Calculations on an O atom (bonded to 1 In and 2 Zn; to 2 In and 2 Zn without the defect; 2.67 Å from the defect) at an O vacancy holding two H (charge 0; as two H on metals; the missing O was bonded to 3 In and 1 Zn; nearest metals Zn at 1.9 Å, In at 2.1 Å, In at 2.2 Å, In at 2.8 Å and In at 3.0 Å) in amorphous In-Zn oxide (In:Zn = 1:1) with r2SCAN meta-GGA (remark: not checked against measurements; a learned potential made the glass; with the core hole its sign may differ) yield an O 1s binding energy shift in the initial-state approximation, relative to the O mean in the pristine film of -0.31 eV and an initial-state ΔBE(O 1s) vs. the same atom without the defect of 0.02 eV.
With r²SCAN+rVV10, we obtain for SiH2I2 on an otherwise clean Pt(111) surface (coverage 0.94 per nm², reacted: split into SiH (on Pt), H (on Pt) and 2 × I (on Pt), 1 Si-H and 2 I-Si bonds opened) (remark: this method missed its lab check) a ΔE_ads, reactive, from the gas phase (exothermic < 0) of -5.02 eV.
With r2SCAN meta-GGA, we obtain for IrSi (iridium monosilicide) in Pnma, #62 (MnP-type phase, cell edges b < a < c, stretched along [100] with zero transverse and shear stresses) a small-strain Young's modulus of 386 GPa.
Calculations on non-polar orthorhombic (Pbcn) HfO2 with La on 12.5% of the cation sites and compensating vacancies on 3.12% of the O sites, with the dopants filling adjacent cation planes in turn, normal to the polar phase's b axis (Hf28La4O62 supercell, cell shape and volume relaxed to zero stress) with r²SCAN+rVV10 (remark: not checked against measurements) yield a pseudocubic short-axis length of 5.073 Å, a second-longest pseudocubic lattice parameter of 5.178 Å and a longest pseudocubic lattice parameter of 5.561 Å.
With r²SCAN+rVV10, we obtain for ZrO2:Sr (Pca2₁, 6.25% cation-site substitution, 3.12% of O sites vacant for charge balance) (uniform cation-plane-crossing switching path through Pbcm (oxygen crosses), (111) film, ε_biax = 0%, one quasirandom Zr30Sr2O62 cell) (remark: this method missed its lab check; real films switch at far lower fields) an intrinsic coercive field from the maximum slope of the switching path, forward of 16.0 MV/cm and an intrinsic coercive field from the maximum slope of the switching path, backward of 14.9 MV/cm.
With DFT (PBEsol), we obtain for a 3-atom Al cluster on TiN(111), with a full layer of F in the places of the next N (unreacted with the surface) (remark: the same calculation in r2SCAN+rVV10 missed its lab check; a lower flat form between the capping groups may have been missed; rests on an intact structure that is metastable against reacting with the surface; the flat form may be barely stable, or a saddle; an idealized termination) an energy of the heaped or upright form relative to the flat-lying form of -0.28 eV.
Calculations on an aluminum–nitrogen defect pair (Al_{Zr}–N_{O}) in monoclinic zirconium(IV) oxide in P21/c, #14 (charge +3, spin 1/2, on the O site with 3 Zr at a mean 2.09 Å, about C1 symmetry, nucleus: Zr with 6 O at 2.01 to 2.28 Å and 1 N at 2.86 Å, 2.86 Å from the atom with the most spin) with DD-PBE0 on HSE06 geometries (remark: the isotropic part lacks core polarization) yield a ⁹¹Zr dipolar hyperfine term T (A∥ = a_iso + 2T) of -1.97 MHz.
Calculations on the gas-phase ion-pair formation e⁻ + RhCp(N2) → Rh(N2)⁺ + Cp⁻ + e⁻ with CCSD(T)//ωB97X-D3(BJ) (remark: not checked against measurements; some of this molecule's thresholds have a large triples correction; a ground state's spin is unsure) yield an E_th (thermochemical, 0 K) of 8.84 eV.